DFT results

## magnesium ruthenium silicide MgRu₄Si₃ (P4/mmm)
DFT-r2SCAN results
reflectance (450 nm): 41 %
reflectance (550 nm): 34 %
reflectance (633 nm): 26 %
reflectance (650 nm): 24 %

## Pd₆SnTeS (I4mm)
DFT-r2SCAN results
reflectance (450 nm): 60 %
reflectance (550 nm): 58 %
reflectance (633 nm): 65 %
reflectance (650 nm): 65 %

## Ni-Ir compound NiIr₃ (R-3m)
DFT-r2SCAN results
reflectance (450 nm): 71 %
reflectance (550 nm): 74 %
reflectance (633 nm): 76 %
reflectance (650 nm): 76 %

## strontium gold antimonide SrAuSb (P-6m2)
r²SCAN+rVV10 results
reflectance (450 nm): 46 %
reflectance (550 nm): 45 %
reflectance (633 nm): 43 %
reflectance (650 nm): 42 %

## Zr-Mo compound Zr₃Mo (Imm2)
DFT-r2SCAN results
reflectance (450 nm): 54 %
reflectance (550 nm): 52 %
reflectance (633 nm): 53 %
reflectance (650 nm): 54 %

## Y6Pd5Sn (Cmmm)
DFT-r2SCAN results
reflectance (450 nm): 30 %
reflectance (550 nm): 42 %
reflectance (633 nm): 48 %
reflectance (650 nm): 50 %

## yttrium palladium arsenide YPd₄As₂ (P4₂/mnm)
DFT-r2SCAN results
reflectance (450 nm): 46 %
reflectance (550 nm): 52 %
reflectance (633 nm): 59 %
reflectance (650 nm): 59 %

## cobalt copper phosphide CoCuP (P4/nmm)
DFT-r2SCAN results
reflectance (450 nm): 40 %
reflectance (550 nm): 46 %
reflectance (633 nm): 55 %
reflectance (650 nm): 56 %

## zirconium titanium nitride Zr₅TiN₆ (C2/m)
DFT-r2SCAN results
reflectance (450 nm): 64 %
reflectance (550 nm): 85 %
reflectance (633 nm): 90 %
reflectance (650 nm): 90 %

## Sr-Pd-Bi compound SrPdBi (P-6m2)
r²SCAN+rVV10 results
reflectance (450 nm): 53 %
reflectance (550 nm): 39 %
reflectance (633 nm): 26 %
reflectance (650 nm): 23 %

## SbAs₃ (R-3m)
r²SCAN+rVV10 results
reflectance (450 nm): 52 %
reflectance (550 nm): 52 %
reflectance (633 nm): 53 %
reflectance (650 nm): 54 %

## Hf-Ni-Cu-Al compound HfNiCuAl (P-3m1)
DFT-r2SCAN results
reflectance (450 nm): 47 %
reflectance (550 nm): 48 %
reflectance (633 nm): 44 %
reflectance (650 nm): 44 %

## mercury cadmium oxide HgCd₅O₆ (C2/m)
DFT-r2SCAN results
reflectance (450 nm): 23 %
reflectance (550 nm): 23 %
reflectance (633 nm): 23 %
reflectance (650 nm): 23 %

## Ba2AgGa (P4/mmm)
DFT-r2SCAN results
reflectance (450 nm): 53 %
reflectance (550 nm): 40 %
reflectance (633 nm): 49 %
reflectance (650 nm): 52 %

## CaY5Sb6 (C2/m)
r²SCAN+rVV10 results
reflectance (450 nm): 34 %
reflectance (550 nm): 32 %
reflectance (633 nm): 34 %
reflectance (650 nm): 34 %

## Mg-In-Bi compound Mg₂In₃Bi₄ (C2/m)
r²SCAN+rVV10 results
reflectance (450 nm): 72 %
reflectance (550 nm): 72 %
reflectance (633 nm): 71 %
reflectance (650 nm): 70 %